Compound	System	Theory	Remark	Segregation energy from the film's middle (negative if favorable) [eV per La]
free-standing (101)-oriented anatase TiO₂ film (I41/amd, 6 cation layers thick)	2×1 cell, bare, 1 La_Ti + 1 H_i per 39 Å² cell, dopants in the outermost cation layer	PBEsol on r2SCAN+rVV10 geometries	the same calculation in r2SCAN+rVV10 missed its lab check	-1.231
antipolar Pbca ZrO₂ (001) slab in vacuum (6 cation layers)	planes indexed in a 10.1 Å × 5.3 Å × 5.1 Å cell, no surface passivation, 2 substitutional La (Zr site, top cation layer) and 1 vacant O site per 53 Å² cell	one-shot HSE06 on r2SCAN+rVV10 orbitals and geometries	the same calculation in r2SCAN+rVV10 missed its lab check; the doped film is only metastable with the dopants in the middle	-1.086